compound  theory  bulk modulus [GPa]
Cr3S4-type Co₃Se₄  r2SCAN meta-GGA  84